a free-standing (111) film of 6 cation layers cut from polar orthorhombic (Pca21) Hf0.5Zr0.5O2, polar axis c, Hf and Zr in alternate planes, with 1 × (OH⁻ added on the positive face and H⁺ added on the negative face), doped with 2 N for O and 1 O vacancy per 45 Å² cell, dopants in the outermost cation layer at the polarization's negative face
functional: r2SCAN on r2SCAN+rVV10 geometries
remark: not checked against measurements; includes a lasting rearrangement of the host
reaction energy for N doping by NH₃ with H₂O given off: 2.387 eV per N

unsupported 6-cation-layer slab model of the rutile (P42/mnm) GeO₂ (110) surface, 2×1, bare film, 2 substitutional N on O sites and 1 O vacancy in each 36 Å² cell, dopants in the surface-most cation layer
functional: PBEsol on r2SCAN+rVV10 geometries
remark: not checked against measurements
reaction energy for N doping by NH₃ with H₂O given off: 1.431 eV per N
change in vacuum-level offset upon doping (face nearer the dopants minus far face): -0.28 eV

freestanding (111)-oriented monoclinic ZrO₂ (P21/c) thin film with a thickness of 6 cation layers, bare, doped with 2 N for O and 1 O vacancy per 49 Å² cell, dopants in the outermost cation layer
functional: one-shot HSE06 on r2SCAN+rVV10 orbitals and geometries
remark: not checked against measurements
reaction energy for N doping by NH₃ with H₂O given off: 2.451 eV per N